Simulation summary

Mn2FeSn3 (Cmmm)
functional: PET-OMat-S (machine-learned potential)
lowest optical phonon at the zone centre (negative if imaginary): 97.89 cm⁻¹

NaSrHfNbO6 (P4_2/mmc)
functional: DFT-PBEsol
volume: 13 Å³ per atom

Cd3BeSSe3 (P3m1)
functional: PET-MAD-S 1.6 (machine-learned potential)
formation energy: -0.7 eV per atom

MgCd2F6 (P-31m), on the lattice of MgZn2F6
functional: CHGNet 0.3.0 (machine-learned potential)
shear modulus (Hill average): 17.42 GPa
Young's modulus (Hill average): 50.17 GPa
elastic constant C11: 177.3 GPa
elastic constant C12: 152.8 GPa
elastic constant C13: 134.7 GPa
elastic constant C33: 131.2 GPa

Mg2Sc6O (Fm-3m)
functional: DFT-PBEsol
volume: 20 Å³ per atom

CsMg3CdP3 (Pmm2)
functional: DFT-PBEsol
calculated smallest direct gap: 1.430 eV

PbCd2SnSe4 (C2)
functional: DFT (r2SCAN)
energy relative to the Pmmm order: -25.56 meV/atom

Ti2BiAs (R-3m), same cell size and shape as Zr2BiAs
functional: PET-MAD-S 1.6 (machine-learned potential)
shear modulus (Hill average): 20.19 GPa
Young's modulus (Hill average): 53.48 GPa
elastic constant C11: 83.79 GPa
elastic constant C12: 36.04 GPa
elastic constant C13: 32.39 GPa
elastic constant C33: 87.75 GPa

BiIrF6 (R-3)
functional: MACE-MPA-0 (machine-learned potential)
bulk modulus: 23 GPa

W3Si2 (P4/mbm), +2% biaxial strain in the (001) plane, other dimensions held
functional: DFT (r2SCAN)
mean distance to the nearest neighbour: 2.564 Å
shortest distance from W to its first shell of neighbours: 2.564 Å
longest distance from W to its first shell of neighbours: 2.608 Å

Ag8In3Bi (R3m)
functional: SG4
calculated band gap: 0.0 eV

HfMoSn2S8 (C2/m), under biaxial strain of +1.6% in the (001) plane, other dimensions fixed
functional: DFT-PBEsol
density of states within about 0.4 eV of the Fermi level: 0.461 states/eV per atom
energy relative to the unstrained cell: 2.983 meV/atom
mean in-plane stress, positive in tension: 1.396 GPa

Co4PtPd2Ni3 (P4mm), at 15 GPa
functional: DFT-PBEsol
calculated band gap: 0.0 eV

GeSnC (Ima2)
functional: DFT (LDA)
formation energy: 0.7 eV per atom

Y2CoPdC (P4/mmm)
functional: hybrid DFT (HSE06)
density of states within about 0.2 eV of the Fermi level: 0.338 states/eV per atom

C10H12N2 (P-1)
functional: PET-OMat-S+D3(BJ) (machine-learned potential)
remark: doubtful: it relaxed to a cell whose proportions differ from the given one's by over 8%; without LO-TO splitting
highest zone-center phonon: 3201 cm⁻¹